Crystal; Symmetry; Functional; Result
VWTe4; #31; r²SCAN+rVV10; "⟨γ⟩_Wulff 0.42 J m-2; surface area fraction of the dominant form on the equilibrium crystal shape 54 %; flatness of the equilibrium crystal habit 2.54; elongation ratio of the Wulff shape 1.08; degree of sphericity of the equilibrium crystal habit 0.79; formation energy of a 5 nm nanoparticle -0.135 eV per atom"
CsIr4Ga4; P4/mmm; DFT-PBEsol; "shear modulus 43 GPa; E-modulus 101 GPa"